{"compound": "Ga2LiPt", "space_group": "Fm-3m", "system": "after r2SCAN structural relaxation", "method": "r2SCAN + spin-orbit coupling + Boltzmann transport with a constant relaxation time", "remark": "the same calculation in r2SCAN missed its lab check on Hall coefficients for a constant mean free path", "ordinary Hall coefficient for ωcτ ≪ 1 at 295 K (RH < 0 for electrons) [×10⁻¹⁰ m³/C]": 1.81}
{"compound": "SiH2I2 adsorbed on dried amorphous SiO2, with strained, exposed Si and 1.4 free OH per nm²", "system": "coverage 0.69 per nm², reacted: split into SiHI2 (on O) and H (on Si), 1 Si-H bond opened", "method": "ωB97M-V//r2SCAN+rVV10", "remark": "the same calculation in r2SCAN+rVV10 missed its lab check; one small patch, and a learned potential made the glass; the surface is metastable, as it has a lower form; other products may be lower", "energy of reactive adsorption from the gas phase, negative for exothermic adsorption [eV]": -2.99}